Computed values

According to HSE06, a (10-1) slab of Ga3AlN4 (space group #8) (outermost layer Ga2N2, subsurface GaAlN2, from the bulk band edges) has an electron affinity χ of 2.69 eV.

According to r2SCAN, a randomly mixed alloy of (CuxAu1−x)2O (x = 0.625) (space group #224) has a mixing energy of -7.4 meV/atom, a regular solution parameter Ω of -0.047 eV per shared site, a theoretical density of 9.28 g/cm^3 and a (V − V_Vegard)/V_Vegard of 0.3 %.

At the r2SCAN+rVV10 level, the (010) surface of C8H9CoNO6 (space group P-1) (ending in H over H, O and H) shows a direction-averaged surface stress (tensile positive) of 0.2 N/m.

At the r2SCAN level, a (001) slab of BaScCo4P4 (space group #123) (outermost layer half a layer of Ba, subsurface P) shows a direction-averaged surface stress (tensile positive) of 1.5 N/m.

According to r2SCAN+rVV10, the (101) surface of AgCu2TaSe4 (space group P-42m) (ending in half a plane of AgCuSe2 over Se, from the bulk band edges) has an ionization energy of 5.29 eV.

According to HSE06, a (110) slab of V2SiO4 (space group #62) (outermost layer 2 O, subsurface SiO, from the bulk band edges) has an ionization energy of 5.29 eV.

According to HSE06, titanium hopping between interstitial positions in zinc-blende ZnS (q=+2, unpaired electrons: 2) has a 3D migration barrier of 1.22 eV.

According to r2SCAN, ZnPtF6 (space group #148) has a shortest Pt–F bond length of 1.95 Å and a shortest Zn–F bond length of 2.02 Å.